Computed values

According to HISS, a Si dangling bond (backed by three O) near the interface of SiO2 on Si(001) under 1.5% biaxial tension (3.6 Å into the amorphous SiO2 from interface 2) (remark: one site in one model; one charge is only metastable; the same calculation in HSE06 missed its lab check) has a transition level above valence band of Si (0/-1) of 2.16 eV.
According to r2SCAN, near-interfacial nitrogen vacancy in the Si₄O₅N₂/Si(001) system (1.0 Å into the amorphous Si4O5N2 from interface 2, at a site bonded to 3 Si) (remark: one site in one model; one charge is only metastable; the defect moves or rebonds away from this site; the same calculation in HSE06 missed its lab check) has a transition level above valence band of Si (0/-1) of 0.99 eV.